Simulation summary

Formula, Space group, System, Functional, ΔE vs. the undeformed cell [meV atom⁻¹], Average in-plane stress (σxx + σyy)/2 (tensile > 0) [GPa]
scandium aluminum niobium oxide ScAlNb₂O₈, C222, +1.2% equibiaxial strain in (010), r²SCAN, 3.377, 3.829
InAlPAs, R3m, -1.5% equibiaxial strain in (0001), GFN1-xTB (tight binding), 3.498, -1.620
cubic BaSnO₃, Pm3̄m, -2% equibiaxial strain in (111), rigid-ion Morse (force field), 11.65, -6.854
zinc-blende HgSe, -, -2.4% equibiaxial strain in (111), GGA-PBEsol, 9.100, -1.976